We ran r²SCAN on neutral V_Nb (site 1 of 3) in Nb5W3 (P4/mmm, #123) (32-atom cell, Nb-rich growth conditions) and found that its defect formation energy is 5.1 eV. We ran WC on neutral Ga_Y in SrYZn2Ga2 (P-3m1, #164) (24-atom host supercell, chemical potentials taken from the elemental phases) (remark: doubtful: it includes the strain energy of another functional's geometry) and found that its defect formation energy is 2.4 eV. When neutral P_Pt in Y8Pt3PSe4 (R-3m, #166) (32-atom host supercell, chemical potentials taken from the elemental phases) is calculated with HSE (remark: doubtful: it includes the strain energy of another functional's geometry), the defect formation energy is -1.6 eV. We ran mBEEF on neutral Cu_Te in Cu2ZnSiSe3Te (Cm, #8) (32-atom host supercell, chemical potentials taken from the elemental phases) (remark: doubtful: it includes the strain energy of another functional's geometry) and found that its defect formation energy is 2.7 eV.